Simulation summary

| compound | case | method | remark | result |
|---|---|---|---|---|
| gas-phase dissociation GeMeBr⁻ → GeBr⁻ + CH3 | - | ωB97M-V//ωB97X-D3(BJ) | not checked against measurements | dissociation energy at 0 K 2.45 eV |
| amorphous SiO₂ surface bearing 4.1 OH groups per nm² | reaction O-H* + Ru(PhEt)(Et-chd) → O-Ru(PhEt)(Et-chd·H)* (Ru(PhEt)(Et-chd) = (1-ethyl-1,4-cyclohexadiene)(ethylbenzene)ruthenium) at a full inhibitor layer of bis(dimethylamino)dimethylsilane (bound by SiMe2(NMe2)2 + H* → SiC4H12N* + C2H7N; 2.1 per nm²), 1.45 nm² cell, gas at 10 Pa | transition-state theory on optB88-vdW//r2SCAN+rVV10 | not checked against measurements; a structure isn't fully relaxed; from a constrained structure, not a true saddle; includes a rearrangement of the surface; one patch of a glass that a learned potential made; the slab has a lower form; with estimated vibrations | log10 of the rate constant of the reaction from the adsorbed state in s⁻¹ (250 °C) -26.3 |
| polar orthorhombic (Pca21) Hf₀.₅Zr₀.₅O₂ with Ga on 12.5% of the cation sites and Nb on 12.5% of the cation sites | stress-free, one quasi-random Hf12Zr12Ga4Nb4O64 cell, uniform polarization reversal with the polar and spacer layers swapping roles | PBEsol | not checked against measurements; another path to the same state is lower | switching barrier 38.6 meV per formula unit |
| O atom adsorbed on the clean Cu(111) surface | coverage 1.14 per nm² | vdW-DF2 | - | shortest bond from adsorbate O to surface Cu 1.92 Å |
| a-Al₂O₃ surface, F surface density 7.2 nm⁻² | reaction Al(NMe2)2* + F* + HNMe2(g) → Al(NMe2)3* + HF(g) at a top Al atom (originally bonded to 2 O and 2 F), 1.11 nm² cell | ωB97M-V//r2SCAN+rVV10 | not checked against measurements; a state may be metastable; one patch of a glass that a learned potential made; the surface is metastable, as it has a lower form | reaction energy of the ligand's uptake 0.90 eV |
| near-interface Si dangling bond with three O neighbours in SiO₂/Si(001) (model 3) | 3.6 Å into the amorphous SiO2 from interface 2, total charge 0, reaction: Si-H + HF → Si-F + H2 | HSE06 + transition-state theory with a kT/h prefactor | one path at one site in one model; more than one step, with one saddle converged; not checked against measurements | log10 of the zero-point-corrected forward rate per second (at 125 °C) -7.3; log10 of the zero-point-corrected forward rate per second (at 400 °C) 1.2; log10 of the zero-point-corrected reverse rate per second (at 125 °C) -20.3; log10 of the zero-point-corrected reverse rate per second (at 400 °C) -6.5 |
| monolayer MoS₂ with 2.9 O per nm² adsorbed | 1.40 nm² cell | r2SCAN+rVV10 | from a provisional projection; this coverage is unstable against its neighbours, or a lower structure was missed | mean ICOHP of the intact back bonds to Mo before the modification (surface S bonded to 1 O of the added atoms) -3.46 eV; mean ICOHP of the intact back bonds to Mo after the modification (surface S bonded to 1 O of the added atoms) -3.53 eV |
| gaseous Rh(PH3)⁺ | triplet, cation of: (phosphine)rhodium | B2GP-PLYP-D3(BJ)//ωB97X-D3(BJ) | the singlet is spin-contaminated, so the true gap is probably about twice this | electronic energy of the singlet relative to the triplet 0.33 eV |
| gaseous SeOBr | name: bromooxoselenium | ωB97M-V without VV10//ωB97X-D3(BJ) | - | dipole moment 2.31 D |
| second transition state in the aqueous cleavage of the Si-Si bond of SiH(SiH3)(OH)-SiH3 (a cluster model of silicon) by OH⁻ | 3 further explicit waters, etchant at 1 mol/L, associative path; at this point: Si-Si breaks | B3LYP-D4/C-PCM | - | Si-Si distance (bond to the leaving group) 3.209 Å; magnitude of the imaginary frequency 49 cm-1 |
| t-ZrO₂:Sr (P42/nmc) with 3.12% Sr on the cation sublattice and 1.56% charge-compensating V_O on the O sublattice | clamped to the polar phase's (111) plane at +3% biaxial strain, in its own lowest orientation, one quasi-random Zr31SrO63 cell | r2SCAN+rVV10 | the tetragonal cell is distorted, and is tetragonal only on average | mean Bader charge of Sr 1.60 e; mean Bader charge of Zr 2.69 e; mean Bader charge of O -1.35 e |
| α-AlF₃(01-12), 5c site | vacancy left by removing a top Al atom (originally bonded to 5 F) and 3 F, 1.92 nm² cell | r2SCAN+rVV10 | not checked against measurements | change in energy once the other metal atoms can change sites -0.37 eV |
| amorphous In-Zn oxide (In:Zn = 2:1) | O atom (bonded to 1 In and 3 Zn at 1.95 to 2.29 Å), defect-free, quenched sample 2 | r2SCAN | such values missed their lab check; a learned potential made the glass | quadrupole coupling C_Q of ¹⁷O -2.57 MHz; field-gradient asymmetry η 0.62 |
| germanium solute at the Σ3[1-10](111) symmetrical tilt grain boundary in body-centered cubic molybdenum | one solute atom per 0.69 nm² | r2SCAN | this method missed its lab check | segregation energy from a substitutional site in bulk Mo (negative if bound) (most stable site) -0.91 eV |
| freestanding (011)-oriented Hf₀.₅Zr₀.₅O₂ thin film 8 cation layers thick, cut from the ferroelectric orthorhombic Pca2_1 phase | polar axis c, Hf and Zr in alternate planes, at +3% biaxial strain, bare, faces named by its polarization as cut | r2SCAN+rVV10 | not checked against measurements; the film left that phase as it relaxed, and what it became depends on the search | mean bond length of O bound to 3 cations (at the polarization's negative face) 2.18 Å; mean Bader charge of O bound to 3 cations (at the polarization's negative face) -1.32 e |
| atomic F adsorbed on N-terminated ε-TaN(10-11) | - | RPBE//rev-vdW-DF2 | the same calculation in rev-vdW-DF2 missed its lab check | adsorption energy (negative if bound) -5.84 eV; formation energy (against HF(g) and H2(g)) -2.16 eV |